Calculated properties

Within DFT (PBE), orthorhombic VTiO<sub>4</sub>(100) surface (Cmmm) (12.9 Å thick) is found to have a net magnetic moment of 0.17 μB/atom.